DFT results

At the r2SCAN meta-GGA level, S trapped at a vacancy of Mo in MoN (Pnma) (S next to 5 Mo and 4 N, host N displaced off the lattice sites) shows a shortest sulfur-molybdenum distance of 2.30 angstrom, a shortest sulfur-nitrogen distance of 2.74 angstrom, a distance from S to the nearest ideal N lattice site (vacant) of 0.25 angstrom and a S displacement from the center of the nearest Mo vacancy of 1.9 angstrom.